Simulation summary

Q: What does GGA-PBE give for AuMn (Pm-3m, #221) (at the lattice parameters of MnZn)?
A: The density of states within about 0.4 eV of the Fermi energy is 0.595 states/eV per atom, the highest Gamma-point phonon wavenumber of the calculated cell is 254.6 cm⁻¹ and the largest atomic spin magnetic moment is 3.522 μ_B.
As measured, unstrained AuMn (distorted CsCl type, P4/mmm) has an ordered moment of 3.5 μB (for Mn).

Q: What does GGA-PBE give for YSc2InN4 (P4mm) (at 5 GPa)?
A: The computed band gap Eg is 0.41 eV.

Q: What does MACE-MPA-0 (machine-learned potential) give for PbCaTi2O6 (I-42m) (remark: without LO-TO splitting)?
A: The highest Γ-point phonon frequency is 777 cm⁻¹.

Task: estimate the GGA-PBEsol result for Hf2GeSiO8 (I-4) (remark: doubtful).
Answer: hole effective mass mh* harmonically averaged over directions 1.453 m_0

Task: estimate the GGA-PBEsol result for Al2NiRu (P4/mmm, #123).
Answer: elastic stiffness coefficient c13 126.9 GPa, elastic stiffness coefficient c33 331.8 GPa and elastic stiffness coefficient c44 120.5 GPa

Q: What does GGA-PBEsol give for a two-dimensional structure of ordered W0.5Mo0.5Te2 (uniaxial ΔL/L0 = +1.5% along the in-plane direction orthogonal to a shortest lattice vector)?
A: The electron affinity χ is 3.73 eV.

Q: What does GGA-PBEsol give for a two-dimensional structure of WTeSe (+1.5% equibiaxial in-plane strain)?
A: The strain energy is 5.507 meV per atom and the mean in-plane stress (σxx + σyy)/2 (negative in compression) is 1.856 N/m.

Task: estimate the GGA-PBEsol result for GaAl4As4Bi (R3m).
Answer: density of states within about 0.2 eV of the Fermi energy 0.063 states/eV per atom

Task: estimate the PET-MAD-S 1.6 (machine-learned potential) result for Al2RhRu (Fm-3m, #225).
Answer: bulk elastic modulus 195 GPa

Task: estimate the GGA-PBEsol result for LaCo2Si (R-3m).
Answer: heat of formation -0.48 eV per atom

Task: estimate the RPBE result for ordered Hf0.5Zr0.5N (P4/mmm, #123) (remark: doubtful: it includes the strain energy of another functional's geometry).
Answer: heat of formation -1.51 eV per atom

Q: What does RPBE give for Cd2SeTe (R3m)?
A: The computed smallest direct gap is 0.280 eV.

Q: What does LDA give for face-centered cubic Rh (under 3 GPa pressure)?
A: The density of states within about 0.2 eV of the Fermi energy is 1.203 states/eV per atom and the mean Fermi velocity ⟨vF⟩ is 6.490 10⁵ m/s.

Task: estimate the GGA-PBE result for SbTaAs2Cl2 (P3m1, #156) (under 8 GPa pressure).
Answer: density of states within about 0.2 eV of the Fermi energy 0.509 states/eV per atom

Task: estimate the r²SCAN result for AlCo4Ta (P-3m1, #164) (FM ordering).
Answer: density of states within about 0.4 eV of the Fermi energy 0.982 states/eV per atom, spin polarisation of the electronic states near the Fermi level -37.62 % and largest atomic spin magnetic moment 1.875 μ_B

Task: estimate the GGA-PBEsol result for Sn2Cu3Sb2 (Cm, #8).
Answer: average first-shell bond length around the Cu site 2.749 Å